{"formula": "one In atom on free-standing monolayer h-BN with a 21.8° tilt boundary of pentagons and heptagons, with B-B bonds", "case": "where it lands from above, in a periodic sheet of 96 atoms", "xc": "HSE06+rVV10 on r²SCAN+rVV10 geometries", "remark": "the cell has a second, opposite boundary", "highest filled level relative to the vacuum (on the atom's side) [eV]": -3.51, "lowest empty level relative to the vacuum (on the atom's side) [eV]": -2.22}
{"formula": "Cu adatom on a free-standing 1H-MoS₂ monolayer with two neighbouring V_S2 column vacancies, top and bottom S missing in each", "case": "where it lands, in a periodic sheet of 77 atoms", "xc": "HSE06+rVV10 on r²SCAN+rVV10 geometries", "highest filled level relative to the vacuum (on the atom's side) [eV]": -5.92, "lowest empty level relative to the vacuum (on the atom's side) [eV]": -4.89}
{"formula": "Sb adatom on a free-standing 1H-MoS₂ monolayer with a nearest-neighbour S divacancy in the top layer", "case": "where it lands from above, in a periodic sheet of 79 atoms", "xc": "HSE06+rVV10 on r²SCAN+rVV10 geometries", "highest filled level relative to the vacuum (on the atom's side) [eV]": -6.24, "lowest empty level relative to the vacuum (on the atom's side) [eV]": -5.49}
{"formula": "Rh adatom on free-standing single-layer 1H-MoS₂ under 2% biaxial tensile strain, with one S vacancy in the top face and one in the bottom face as close as possible", "case": "where it lands, in a periodic sheet of 79 atoms", "xc": "r²SCAN+rVV10", "highest filled level relative to the vacuum (on the atom's side) [eV]": -5.73, "lowest empty level relative to the vacuum (on the atom's side) [eV]": -5.03}
{"formula": "single Y atom on suspended h-BN monolayer with a tetravacancy centred on one N whose 6 edge atoms are each terminated by one H", "case": "where it lands, in a periodic sheet of 74 atoms", "xc": "HSE06+rVV10 on r²SCAN+rVV10 geometries", "highest filled level relative to the vacuum (on the atom's side) [eV]": -3.48, "lowest empty level relative to the vacuum (on the atom's side) [eV]": -1.86}
{"formula": "one Cr adatom on free-standing monolayer 1H-MoS₂ with three vacant S columns around one ring", "case": "where it lands, in a periodic sheet of 75 atoms", "xc": "r²SCAN+rVV10", "highest filled level relative to the vacuum (on the atom's side) [eV]": -5.58, "lowest empty level relative to the vacuum (on the atom's side) [eV]": -5.16}
{"formula": "one Na atom on a free-standing pristine MoSe₂ monolayer with the trigonal prismatic 1H structure", "case": "where it lands, in a periodic sheet of 81 atoms", "xc": "HSE06+rVV10 on r²SCAN+rVV10 geometries", "remark": "the spin state depends on the k-mesh", "highest filled level relative to the vacuum (on the atom's side) [eV]": -3.55, "lowest empty level relative to the vacuum (on the atom's side) [eV]": -3.19}
{"formula": "individual Ni atom on a free-standing 1H-MoS₂ membrane with a single-atom Mo vacancy", "case": "where it lands, in a periodic sheet of 80 atoms", "xc": "r²SCAN+rVV10", "highest filled level relative to the vacuum (on the atom's side) [eV]": -5.73, "lowest empty level relative to the vacuum (on the atom's side) [eV]": -5.14}
{"formula": "free-standing pristine h-BN monolayer with one Ta adatom", "case": "where it lands, in a periodic sheet of 72 atoms", "xc": "r²SCAN+rVV10", "highest filled level relative to the vacuum (on the atom's side) [eV]": -3.35, "lowest empty level relative to the vacuum (on the atom's side) [eV]": -2.10}
{"formula": "Au adatom on monolayer 1H-MoS₂ (free-standing, one S vacancy in the upper face) under 2% biaxial tension", "case": "where it lands from above, in a periodic sheet of 80 atoms", "xc": "HSE06+rVV10 on r²SCAN+rVV10 geometries", "highest filled level relative to the vacuum (on the atom's side) [eV]": -5.55, "lowest empty level relative to the vacuum (on the atom's side) [eV]": -4.77}
{"formula": "one Li atom on free-standing monolayer h-BN with a single B vacancy, at 6% biaxial tension", "case": "where it lands, in a periodic sheet of 71 atoms", "xc": "HSE06+rVV10 on r²SCAN+rVV10 geometries", "highest filled level relative to the vacuum (on the atom's side) [eV]": -6.17, "lowest empty level relative to the vacuum (on the atom's side) [eV]": -4.71}
{"formula": "single Pt atom on freestanding 1H-MoS₂ monolayer with an S divacancy formed by removing the top and bottom S atoms of one column", "case": "where it lands, in a periodic sheet of 79 atoms", "xc": "HSE06+rVV10 on r²SCAN+rVV10 geometries", "highest filled level relative to the vacuum (on the atom's side) [eV]": -6.22, "lowest empty level relative to the vacuum (on the atom's side) [eV]": -4.48}
{"formula": "one Re atom on free-standing monolayer 1T-SnS2 with two S vacancies, one in each face and as close as they can be", "case": "where it lands, in a periodic sheet of 46 atoms", "xc": "HSE06+rVV10 on r²SCAN+rVV10 geometries", "highest filled level relative to the vacuum (on the atom's side) [eV]": -6.27, "lowest empty level relative to the vacuum (on the atom's side) [eV]": -5.04}
{"formula": "individual In atom on a free-standing 1H-MoTe₂ monolayer in which O occupies one Te site of the upper Te plane", "case": "where it lands from above, in a periodic sheet of 63 atoms", "xc": "HSE06+rVV10 on r²SCAN+rVV10 geometries", "highest filled level relative to the vacuum (on the atom's side) [eV]": -4.63, "lowest empty level relative to the vacuum (on the atom's side) [eV]": -3.71}
{"formula": "one Ti atom on free-standing monolayer 1H-WSe2 with two neighbouring empty Se columns", "case": "where it lands, in a periodic sheet of 77 atoms", "xc": "HSE06+rVV10 on r²SCAN+rVV10 geometries", "highest filled level relative to the vacuum (on the atom's side) [eV]": -5.04, "lowest empty level relative to the vacuum (on the atom's side) [eV]": -4.17}
{"formula": "lone indium atom on a free-standing one-layer GaSe membrane with one missing Se atom in the top face", "case": "where it lands from above, in a periodic sheet of 63 atoms", "xc": "HSE06+rVV10 on r²SCAN+rVV10 geometries", "highest filled level relative to the vacuum (on the atom's side) [eV]": -5.04, "lowest empty level relative to the vacuum (on the atom's side) [eV]": -4.11}
{"formula": "single Pt atom on freestanding monolayer h-BN with a divacancy", "case": "where it lands, in a periodic sheet of 70 atoms", "xc": "r²SCAN+rVV10", "highest filled level relative to the vacuum (on the atom's side) [eV]": -5.55, "lowest empty level relative to the vacuum (on the atom's side) [eV]": -4.36}
{"formula": "single Rh atom on freestanding pristine monolayer 1T-PtS₂", "case": "where it lands, in a periodic sheet of 48 atoms", "xc": "HSE06+rVV10 on r²SCAN+rVV10 geometries", "highest filled level relative to the vacuum (on the atom's side) [eV]": -5.33, "lowest empty level relative to the vacuum (on the atom's side) [eV]": -4.46}
{"formula": "Zn adatom on a free-standing 1H-MoSe₂ monolayer with two neighbouring V_Se2 column vacancies, top and bottom Se missing in each", "case": "where it lands, in a periodic sheet of 77 atoms", "xc": "r²SCAN+rVV10", "highest filled level relative to the vacuum (on the atom's side) [eV]": -5.26, "lowest empty level relative to the vacuum (on the atom's side) [eV]": -4.69}
{"formula": "isolated Ti atom on suspended defect-free single-layer 2H-MoS₂, strained 6% biaxially in tension", "case": "where it lands, in a periodic sheet of 81 atoms", "xc": "r²SCAN+rVV10", "remark": "the spin state depends on the k-mesh", "highest filled level relative to the vacuum (on the atom's side) [eV]": -4.75, "lowest empty level relative to the vacuum (on the atom's side) [eV]": -4.47}
{"formula": "single Zr atom on suspended 1H-MoS₂ monolayer with a 21.8° 5-7 tilt grain boundary having S-S bonds", "case": "where it lands, in a periodic sheet of 120 atoms", "xc": "HSE06+rVV10 on r²SCAN+rVV10 geometries", "remark": "the cell has a second, opposite boundary", "highest filled level relative to the vacuum (on the atom's side) [eV]": -5.42, "lowest empty level relative to the vacuum (on the atom's side) [eV]": -4.81}
{"formula": "one Zn atom on free-standing pristine monolayer 1H-MoTe2", "case": "where it lands, in a periodic sheet of 63 atoms", "xc": "HSE06+rVV10 on r²SCAN+rVV10 geometries", "highest filled level relative to the vacuum (on the atom's side) [eV]": -5.32, "lowest empty level relative to the vacuum (on the atom's side) [eV]": -3.79}
{"formula": "one Cu atom on free-standing monolayer GaS with one S vacancy in the upper face", "case": "where it lands from above, in a periodic sheet of 63 atoms", "xc": "r²SCAN+rVV10", "highest filled level relative to the vacuum (on the atom's side) [eV]": -4.89, "lowest empty level relative to the vacuum (on the atom's side) [eV]": -4.25}
{"formula": "one Zn atom on free-standing monolayer 1H-WSe2 with one W vacancy", "case": "where it lands from above, in a periodic sheet of 80 atoms", "xc": "r²SCAN+rVV10", "highest filled level relative to the vacuum (on the atom's side) [eV]": -5.14, "lowest empty level relative to the vacuum (on the atom's side) [eV]": -4.85}
{"formula": "isolated lead atom on a free-standing hexagonal BN monolayer with a single boron vacancy", "case": "where it lands, in a periodic sheet of 71 atoms", "xc": "r²SCAN+rVV10", "highest filled level relative to the vacuum (on the atom's side) [eV]": -5.34, "lowest empty level relative to the vacuum (on the atom's side) [eV]": -4.95}
{"formula": "Ca single atom on free-standing 1L h-BN with a four-atom vacancy cluster (one N plus three neighbours) whose 6 rim atoms are substituted by O", "case": "where it lands, in a periodic sheet of 68 atoms", "xc": "r²SCAN+rVV10", "highest filled level relative to the vacuum (on the atom's side) [eV]": -2.20, "lowest empty level relative to the vacuum (on the atom's side) [eV]": -1.62}
{"formula": "isolated Fe atom on defective free-standing ML 1H-WS₂ (one V_S, upper S sublayer)", "case": "where it lands from above, in a periodic sheet of 80 atoms", "xc": "HSE06+rVV10 on r²SCAN+rVV10 geometries", "highest filled level relative to the vacuum (on the atom's side) [eV]": -5.81, "lowest empty level relative to the vacuum (on the atom's side) [eV]": -4.01}
{"formula": "single Sn atom on freestanding pristine monolayer 1T-PtS₂", "case": "where it lands, in a periodic sheet of 48 atoms", "xc": "r²SCAN+rVV10", "remark": "the spin state depends on the k-mesh", "highest filled level relative to the vacuum (on the atom's side) [eV]": -4.99, "lowest empty level relative to the vacuum (on the atom's side) [eV]": -4.40}
{"formula": "one Zn atom on a free-standing h-BN monolayer with a four-atom vacancy (one B atom plus its three nearest neighbors removed)", "case": "where it lands, in a periodic sheet of 68 atoms", "xc": "HSE06+rVV10 on r²SCAN+rVV10 geometries", "highest filled level relative to the vacuum (on the atom's side) [eV]": -5.64, "lowest empty level relative to the vacuum (on the atom's side) [eV]": -2.17}
{"formula": "single K atom on freestanding 1T-SnS₂ monolayer with two S vacancies at nearest sites on opposite faces", "case": "where it lands, in a periodic sheet of 46 atoms", "xc": "r²SCAN+rVV10", "highest filled level relative to the vacuum (on the atom's side) [eV]": -4.84, "lowest empty level relative to the vacuum (on the atom's side) [eV]": -4.41}
{"formula": "one Cr atom on free-standing monolayer 1H-WSe2 with one W vacancy", "case": "where it lands from above, in a periodic sheet of 80 atoms", "xc": "HSE06+rVV10 on r²SCAN+rVV10 geometries", "highest filled level relative to the vacuum (on the atom's side) [eV]": -5.51, "lowest empty level relative to the vacuum (on the atom's side) [eV]": -4.14}
{"formula": "Ta single atom on pristine 2D hexagonal bilayer SiO₂, free-standing", "case": "where it lands, in a periodic sheet of 84 atoms", "xc": "r²SCAN+rVV10", "highest filled level relative to the vacuum (on the atom's side) [eV]": -4.18, "lowest empty level relative to the vacuum (on the atom's side) [eV]": -2.88}